DFT results

According to DFT-r2SCAN, Na2ZnCl2F2 (space group C2/m) has a density of states effective mass for electrons of 0.45 mₑ, a conduction band effective density of states Nc at 300 K of 7.7e+18 per cm³, a gap to the next-higher conduction band of 3.16 eV, an effective hole mass of 1.5 mₑ, a hole density-of-states effective mass of 2.9 mₑ and an effective density of states at the valence band edge at 300 K of 1.2e+20 per cm³.
According to r2SCAN+U, SnMn5O8 (space group #5) has a density of states effective mass for electrons of 0.39 mₑ, a conduction band effective density of states Nc at 300 K of 6.1e+18 per cm³, an energy of the next same-spin conduction band above the lowest conduction band of 0.31 eV, an effective hole mass of 6.5 mₑ, a hole density-of-states effective mass of 5.9 mₑ and an effective density of states at the valence band edge at 300 K of 3.6e+20 per cm³.